Calculated properties

## amorphous SiO2 with 4.1 OH/nm², methoxo(methyl)bis(methylcyclopentadienyl)hafnium adsorbed on a full inhibitor layer of trimethoxy(propyl)silane (bound by Si(nPr)(OMe)3 + H* → SiC5H13O2* + CH4O; 2.8 per nm²), less one molecule per cell,, 1.45 nm² cell
transition-state theory on optB88-vdW//r²SCAN+rVV10 results
remark: not checked against measurements; one patch of a glass that a learned potential made; the slab has a lower form; with estimated vibrations
activation energy for molecular desorption from the Arrhenius equation at 250 °C: 1.09 eV
log10 of the rate constant for non-dissociative desorption in s⁻¹ at 150 °C: 5.8
log10 of the rate constant for non-dissociative desorption in s⁻¹ at 250 °C: 8.3
log10 of the rate constant for non-dissociative desorption in s⁻¹ at 350 °C: 9.9